AlCl3 adsorbed on bare α-quartz SiO2(0001) with siloxane-bridge termination, coverage 0.70 per nm², intact
functional: r2SCAN+rVV10
shortest bond length between an Al atom of the adsorbate and an O atom of the surface: 2.06 Å
largest Al-Cl bond length change, adsorbed minus free molecule: 0.032 Å